HfGeO4 (Pmn21) by MACE-MPA-0 (machine-learned potential) → frequency of the lowest Γ-point optical mode (negative values denote imaginary frequencies) 56.88 cm^-1
LaTi2BiO6 (R32) by CHGNet 0.3.0 (machine-learned potential) → frequency of the lowest Γ-point optical mode (negative values denote imaginary frequencies) -60.65 cm^-1
BiGa2AlP4 (Pm) by PET-OMat-S (machine-learned potential) → frequency of the lowest Γ-point optical mode (negative values denote imaginary frequencies) 48.64 cm^-1
Mg2CdZnO4 (P4/mmm) by PBEsol → frequency of the lowest Γ-point optical mode (negative values denote imaginary frequencies) 111.2 cm^-1
GaAlSb2 (P3m1), -4.5% biaxial strain in the (11-20) plane by LDA → frequency of the lowest Γ-point optical mode (negative values denote imaginary frequencies) 28.90 cm^-1
TiO2 (P3221), +1.2% isotropic strain within the (11-20) plane by PBEsol → frequency of the lowest Γ-point optical mode (negative values denote imaginary frequencies) 37.39 cm^-1, direction-averaged optical dielectric constant 3.671, orientationally averaged refractive index in the long-wavelength limit 1.916; vs observed: unstrained TiO2 (anatase, I41/amd): refractive index 2.52 (mean index); unstrained TiO2 (rutile, P42/mnm): electronic permittivity 7
In6PN5 (P31m) by PET-OMAD-S (machine-learned potential) → frequency of the lowest Γ-point optical mode (negative values denote imaginary frequencies) 73.08 cm^-1
BaMgSe2 (R-3m), at 6 gigapascals by MACE-MPA-0 (machine-learned potential) → frequency of the lowest Γ-point optical mode (negative values denote imaginary frequencies) 112.0 cm^-1
TaTeSe, nanosheet by MACE-MPA-0 (machine-learned potential) → frequency of the lowest Γ-point optical mode (negative values denote imaginary frequencies) 108.2 cm^-1
Cs2GeI6 (Fm-3m), -1.2% uniaxial strain along [110] by SevenNet-0 (machine-learned potential) → frequency of the lowest Γ-point optical mode (negative values denote imaginary frequencies) 16.33 cm^-1
BiTeI, nanosheet by LDA → frequency of the lowest Γ-point optical mode (negative values denote imaginary frequencies) 72.49 cm^-1
NiAg (P-6m2) by EAM (force field) → frequency of the lowest Γ-point optical mode (negative values denote imaginary frequencies) 94.96 cm^-1
V2ZrSi2 (I4/mmm) by MACE-MPA-0 (machine-learned potential) → frequency of the lowest Γ-point optical mode (negative values denote imaginary frequencies) 116.0 cm^-1
GeSi3O8 (Cmmm), +1% isotropic strain within the (001) plane by PBEsol → frequency of the lowest Γ-point optical mode (negative values denote imaginary frequencies) 204.8 cm^-1, direction-averaged optical dielectric constant 3.685, orientationally averaged refractive index in the long-wavelength limit 1.920
NbNi4Sn (F-43m) by PET-OMat-S (machine-learned potential) → frequency of the lowest Γ-point optical mode (negative values denote imaginary frequencies) -42.49 cm^-1
CaLi9Co2 (P6/mmm) by PET-OMat-S (machine-learned potential) → frequency of the lowest Γ-point optical mode (negative values denote imaginary frequencies) 29.39 cm^-1